Calculated properties

1. CoB2 (P6/mmm): PBE formation energy 0.01 eV per atom